Within HISS, interstitial O near the interface of amorphous Hf0.5Zr0.5O2 on amorphous SiO2 (1.2 Å into the amorphous Hf0.5Zr0.5O2 from interface 1, bonded to 3 Zr at charge +1, bonded to 3 Zr at charge -2) (remark: one site in one model; shallow levels aren't counted; includes a wider rearrangement of the stack; the defect moves or rebonds away from this site) is found to have an energetically favored charge state with the Fermi level at the top of the valence band of amorphous Hf0.5Zr0.5O2 of 1 e and a stable charge state with the Fermi level at the conduction band minimum of a-Hf0.5Zr0.5O2 of -2 e.